Formula & System & Theory & Remark & Ni 2p3/2 chemical shift referenced to the substrate's own Ni 2p3/2 line [eV] \\
\hline
pristine NiSi(010) in the Pnma setting with b as the smallest lattice parameter & surface Ni atom (bonded to 4 Si, and to 2 Si of the adsorbate; 0.2 Å above the adsorbate-free surface's top heavy atom) beside reacted Si2H6 (split into H4Si2 (on Ni) and 2 × H (on Si)), adsorbed at an areal density of 0.89/nm² & PBEsol ΔSCF on r²SCAN+rVV10 geometries & its lab check passed, but had no case like this; the thin slab distorts; the surface is metastable, as it has a lower form; other products may be lower & -0.11 \\